* Cd4ZnSeTe4 (Cm), (010) surface, 4.5 Å film: DFT (LDA) ionization energy 5.64 eV
* Bi₂Ag₃Rb₂Cs (R-3m, #166), Hg_{Ag}, 1 in 12: DFT-HSE06 (remark: doubtful: differences from other cells or methods may come from unequal k-meshes, smearings or other settings) substitution energy 0.64 eV
* Al₇Co₃MoTa (P1, #1), Pb_{Al} (next to 10 Al, 1 Mo and 1 Ta), 1 in 21: DFT-HSE06 substitution energy 1.90 eV
* zinc oxide (110) surface (I4cm, #108), 4.5 Å film: DFT-PBEsol surface energy 1.08 J/m2
* chalcopyrite copper indium sulfide (I-42d, #122), Ni_{In}, 1 in 10: DFT-r2SCAN lattice constant a 5.485 Å, lattice constant c 11.05 Å, mean distance from the doped site to its 4 nearest neighbours 2.261 Å, change in volume per atom -2.064 %
* Ca4CdHg3Ge4 (I-42m): SG4 density of states within about 0.4 eV of the Fermi level 0.307 states/eV per atom, energy of mixing from CaHgGe and CaCdGe in the P4/nmm structure -2.425 meV/atom
* Al₄InAu₃Ca₂ (P-4m2, #115), Hg_{In}, 1 in 4: rVV10 density of states within about 0.4 eV of the Fermi level 0.416 states/eV per atom
* Ni₂Ge₃O₈ (100) surface (C2/m, #12), 9.4 Å film: DFT-PBEsol net magnetic moment 0.31 μB/atom
* Sn₃Ag₂Au₃ (P6₃/mcm, #193): HISS density of states within about 0.4 eV of the Fermi level 0.272 states/eV per atom
* YPt3As (I4mm), Ni substituting for Pt (8-fold site), 1 in 15: N12 density of states within about 0.4 eV of the Fermi level 0.484 states/eV per atom
* Na3ScF6 (P21/c), (001) surface, 8.1 Å film: DFT-HSE06 mean distance to the nearest neighbour 2.074 Å, distance between the film's outermost nuclei 7.854 Å, shortest distance between two atoms 1.964 Å
* AlAuNb (P6₃/mmc, #194), Vac_{Au}⁰, 36-atom cell: MS0 density of states within about 0.4 eV of the Fermi level 0.688 states/eV per atom